Calculated properties

α-cristobalite SiO2(101) with 4.9 single silanols per nm², Ge atom (in C6H18Cl2GeSbSi2; bonded to 2 Cl and Sb, and to O of the surface) of the adsorbed product of the step O-GeCl3* + Sb(SiMe3)3 → O-GeCl2(Sb(SiMe3)2)* + SiMe3Cl (earlier: GeCl4 binds at O-H and loses Cl as HCl), coverage 0.61 per nm² by r2SCAN ΔSCF on r2SCAN+rVV10 geometries (remark: not checked against measurements; a 3p hole stands in for the 3d one; the product may have lower forms; less sure, as electrons probably drifted into a level that the hole pulls down) -> Ge 3d5/2 core-level shift with respect to Ge bound to 4 Cl atoms in gaseous GeCl4 -2.05 eV, final-state term of ΔBE(Ge 3d5/2) vs. gas-phase GeCl4 (reference Ge bonded to 4 Cl) -1.15 eV
a free-standing (100) film of 6 cation layers cut from non-polar orthorhombic (Pbcn) Hf0.5Zr0.5O2, indexed on a 4.9 × 5.7 × 5.2 Å cell, Hf and Zr in alternate planes, with 1 × (O replaced by 2 F) on each face per 30 Å² cell by r2SCAN+rVV10 (remark: not checked against measurements; the k-mesh can miss a band edge) -> E_vac − E_CBM(bulk) averaged over both faces 3.50 eV
ScAl3 (Pm-3m), L12 phase, under P = 8 GPa, shear on the (111) plane in the [11-2] direction, remaining stress components relaxed, shear stress and strain referred to the hydrostatically compressed state by r2SCAN meta-GGA -> enthalpy per atom relative to the unsheared state at a shear strain of 19.5% 123.3 meV per atom, enthalpy per atom relative to the unsheared state at a shear strain of 21% 136.6 meV per atom, enthalpy per atom relative to the unsheared state at a shear strain of 21.9% 144.3 meV per atom, enthalpy per atom relative to the unsheared state at a shear strain of 22.8% 151.9 meV per atom, enthalpy per atom relative to the unsheared state at a shear strain of 24.5% 166.0 meV per atom
borosilicate glass with four B for every 15 Si, containing one interstitial La atom, in charge state +1, mean value across supercells by r2SCAN meta-GGA (remark: the glass is a bond-switching model; an electronic state is unsure) -> Bader charge of La at the migration saddle point 1.70 e, N↑ − N↓ at the saddle point of migration 1 μ_B, shortest interatomic distance to La at the migration transition state 2.24 angstrom, saddle-point strain energy of the amorphous network during migration 5.41 eV